## 4H-carborundum (space group P6$_{3}$mc), nearest-neighbor Si$_\text{C}$–Cl$_\text{C}$ pair, 4H polytype, charge +2, spin 1/2, on the hexagonal site of C and the quasi-cubic site of C, about Cs symmetry, nucleus: Si with 4 Si at 2.13 to 2.17 Å, part of the defect, 3.41 Å from the atom with the most spin
PBEsol on HSE06 geometries results
remark: the isotropic part lacks core polarization
A$_{iso}$(²⁹Si): 0.91 MHz
²⁹Si dipolar hyperfine coupling T (A∥ = a$_{iso}$ + 2T): -0.16 MHz

## diamond cubic elemental silicon, nearest-neighbor S$_\text{Si}$–Pt$_\text{Si}$ pair, charge -1, spin 1/2, about Cs symmetry, nucleus: Si with 1 S at 2.20 Å and 3 Si at 2.32 to 2.39 Å, 3.73 Å from the atom with the most spin, mean of 2 alike
r2SCAN on HSE06 geometries results
remark: this charge is never the stable one; the isotropic part lacks core polarization
A$_{iso}$(²⁹Si): -15.8 MHz
²⁹Si dipolar hyperfine coupling T (A∥ = a$_{iso}$ + 2T): -1.15 MHz